Calculated properties

r2SCAN+rVV10 predicts that Bi23MoAs8Te23Se (P1) (remark: the magnetic order is undecided) has a net magnetization of 0.05 Bohr magnetons per atom.

r²SCAN gives Ti16O31 (C2/m) (remark: the magnetic order is undecided) a net magnetization of 0.02 Bohr magnetons per atom.